Calculated properties

At the r2SCAN+rVV10//rev-vdW-DF2 level, *SiF₂ → *SiF + *F over Mo(110) (remark: the same calculation in rev-vdW-DF2 missed its lab check) shows an activation barrier relative to the adsorbed reactant of 0.34 eV and an E_a,app (from the gas-phase reactant) of -2.55 eV.
At the RPBE//rev-vdW-DF2 level, the reaction CO* → C* + O* on Ru(10-15) precovered with 14.8 O per nm² (1.35 nm² cell) (remark: the barrier may be too high, as the path starts above the reactants' lowest state; the surface itself rearranges; the layer rearranges into a higher form than its reference, and a lower one may exist; the search may have missed a lower arrangement of the layer) shows an activation barrier relative to the adsorbed reactant of 3.49 eV, an E_a,app (from the gas-phase reactant) of 2.90 eV and an E_TS(covered) − E_TS(clean), both relative to the gas phase of 3.39 eV.
According to r2SCAN+rVV10//rev-vdW-DF2, the reaction AlH(acac)* → Al(acac)* + H* on Rh(111) (acac: acetylacetonate) (remark: the same calculation in rev-vdW-DF2 missed its lab check; the slab's lower magnetic state isn't used) has an activation barrier relative to the adsorbed reactant of 0.10 eV.
At the optB88-vdW//rev-vdW-DF2 level, the surface reaction Al(N(CH₃)₂)3Br(ads) → Al(N(CH₃)₂)3(ads) + Br(ads) on aluminum-terminated γ-TiAl(110) (remark: the same calculation in rev-vdW-DF2 missed its lab check) shows an activation barrier relative to the adsorbed reactant of 0.92 eV.